DFT results

compound & case & theory & remark & EA [eV] \\
\hline
W2Se3Te & sheet & r²SCAN+SOC & doubtful & 3.5 \\
Hf2TeSeS2 & sheet, +1.5% biaxial strain in its plane & PBEsol & - & 5.0 \\
ScSbSe2Te & sheet & PBE & doubtful & 4.8 \\
indium sulfide & sheet, constrained to the Sb2S3 lattice & HSEsol & - & 4.0 \\